With r²SCAN+rVV10, we obtain for AcCdAsSe [#59] a net moment of 0.0 μB/atom. With HSEsol, we obtain for the zinc gallium sulfide Zn₂Ga₂S₅ [#1] a net moment of 0.0 μB/atom. With r2SCAN, we obtain for Sr₅GdYAl(BNO₂)(BO₃)₅ [#1] (remark: the magnetic order is undecided) a net moment of 0.2 μB/atom. Calculations on PbHf₃Si₄O₁₆ [#115] with r²SCAN+rVV10 yield a net moment of 0.0 μB/atom.